DFT results

## Al2O3 (space group C2/m), Be migration by the interstitial mechanism, θ-phase, charge +2
DFT (r2SCAN) results
migration barrier height along [0 1 0]: 0.85 eV
upper bound on the migration barrier in the (2 0 1̄) plane: 1.40 eV
3D migration energy E_m (upper bound): 1.54 eV

## CdTe, migration of the Li interstitial, singly positive
DFT (r2SCAN) results
3D migration barrier: 0.30 eV

## InP, Ge migration by the interstitial mechanism, zinc-blende, charge +2
RPA+ on HSE06's orbitals results
3D migration barrier: 1.27 eV

## ZnS (space group F4̄3m, No. 216), migration of the Hf interstitial, zinc-blende, doubly positive
hybrid DFT (HSE06) results
3D migration barrier: 0.76 eV

## SiC, migration of the Li interstitial, 4H, singly positive
hybrid DFT (HSE06) results
remark: this method missed its lab check
ΔE_m for migration in the (0 0 1) plane: 1.99 eV

## MgO, migration of the Au interstitial, singly positive
hybrid DFT (HSE06) results
3D migration barrier: 0.38 eV

## La₂NiGa₁₀ (space group I4/mmm, No. 139), migration of the Ga interstitial, path: the easiest
r2SCAN on a learned potential's paths results
E_mig: 0.64 eV

## ZnTe, migration of the As interstitial, singly positive
DFT (r2SCAN) results
3D migration barrier: 0.73 eV

## SnO, migration of the Cu interstitial, tetragonal, singly positive
hybrid DFT (HSE06) results
remark: this method missed its lab check
ΔE_m for migration in the (0 0 1) plane: 0.60 eV

## HfO₂, migration of the Ca interstitial, polar orthorhombic, doubly positive
RPA+ on r2SCAN's orbitals results
remark: r2SCAN's barrier changed by +0.47 eV from the smaller supercell to the larger, so it may not be converged in the cell's size; this method missed its lab check
E_mig for diffusion along [0 0 1]: 2.24 eV

## Ge (space group Fd-3m), Sb migration by the interstitial mechanism, diamond-cubic, charge +1
hybrid DFT (HSE06) results
3D migration barrier: 0.91 eV

## Sr₃Au₂ (space group R3̄, No. 148), migration of the Sr interstitial, path: the easiest
r2SCAN on a learned potential's paths results
E_mig: 0.23 eV

## AlN, migration of the Hf_Al–V_Al pair, doubly negative
RPA+ on HSE06's orbitals results
remark: this method missed its lab check
3D migration barrier: 3.00 eV

## Ba₃Ge₅ (space group Cmcm, No. 63), migration of the Ge vacancy, path: the easiest
r2SCAN on a learned potential's paths results
E_mig: 1.98 eV

## C, migration of the Sn interstitial, diamond-cubic, doubly positive
RPA+ on HSE06's orbitals results
remark: r2SCAN's barrier changed by -0.55 eV from the smaller supercell to the larger, so it may not be converged in the cell's size; In r2SCAN a form with the displaced host atom further from the guest, or the host further rearranged, lies up to 0.5 eV below the lowest compact form; In earlier runs, with structures that HSE06 relaxed itself, its barrier was 4.29 eV, so r2SCAN's may not suit this or the later methods; HSE06's own value at that k-point differs by 0.38 eV from that with the cell's usual sampling, so the defect's levels disperse or its state differs
3D migration barrier: 3.96 eV

## GeO2 (space group P42/mnm), S migration by the interstitial mechanism, rutile, charge 0
hybrid DFT (HSE06) results
migration barrier height along [0 0 1]: 0.88 eV